1. TaSi2 (P3112): HSEsol (remark: doubtful: the average over energy may be far from the value at the Fermi level itself, and can even change the other way) density of electronic states g(E) within roughly 0.4 eV on either side of the Fermi level 0.248 states/eV per atom
2. Au2Ag8In (C2/m), (100) surface, 14.2 Å film: PBEsol density of electronic states g(E) within roughly 0.2 eV on either side of the Fermi level 0.277 states/eV per atom
3. C1 N5 Nb4 Ta2 (C2/m, No. 12): PET-OMAD-S (machine-learned potential) (remark: without LO-TO splitting) highest-frequency Γ mode without LO–TO splitting 748 1/cm
4. Zr4MoIr3 (I4/mmm), neutral Ir-on-Zr antisite, 32-atom cell, from the pure elements: vdW-DF2 (remark: doubtful: it includes the strain energy of another functional's geometry) energy of formation 1.52 eV